Computed values

We ran rev-vdW-DF2 on the band of the bend of IrH bonded to 9 Ir (the higher in wavenumber of 2 such; one mode per cell) at the reacting site after the step H2 → H* + H* (H2 dissociates at a bond to H) on pristine Ir(111) slab (in-plane cell area of 1.0 nm²) (remark: not checked against measurements; the product may have lower forms) and found that its infrared intensity (per cell, field normal to the surface) is 0.0 km/mol. We ran r²SCAN on the Ta-Ta pair (Ta on Cu's site) in Cu [Fm-3m] (108-site supercell, 4.42 Å apart, on lattice sites 4.37 Å apart, sharing 2 host neighbours) and found that its magnetic moment of Ta is 0.00 μB. When an added Cl atom (bonded to 2 Ga at 2.34 to 2.46 Å with an angle of 76°; 1.0 Å into the amorphous SiO2 from the interface at the Ga face (0001) of GaN) at a Ga dangling bond (backed by three N) with added Cl (charge 0; 0.1 Å into the amorphous SiO2 from the interface at the Ga face (0001) of GaN) in a stack of SiO2 on the polar planes of GaN is calculated with r2SCAN ΔSCF on HSE06 geometries (remark: atoms' shifts narrowly missed their lab check; one small model of the interface), the core-level Cl 2p3/2 binding energy (from the valence band maximum of GaN, calibrated to one measured line) is 197.18 eV. When migration of the gallium interstitial in MoSi2 [I4/mmm] is calculated with RPBE on r2SCAN geometries (remark: not checked against measurements; may not be converged with the cell's size), the solution energy at the highest saddle (against bulk Ga) is 5.83 eV.